1. α-quartz SiO₂(0001) with 9.7 geminal silanol groups/nm², dosed with 2.8 HF/nm², one impact of a neutral 25 eV Ar atom, incident along the normal, on a line that passes 1.49 Å from H 2.4 Å above the top and 1.65 Å from O 1.6 Å above the top, slab at 0 K: r2SCAN molecular dynamics (remark: not checked against measurements; one trajectory, not a mean) exit angle of the H2O (loose before the impact) ejected from the front (from the normal, the lower of its 2 distinct values) 41 degrees, exit angle of the H2O (loose before the impact) ejected from the front (from the normal, the higher of its 2 distinct values) 58 degrees, angle of reflection θ_r of Ar relative to the normal 45 degrees, angle between the incoming and outgoing velocity vectors of the reflected argon 135 degrees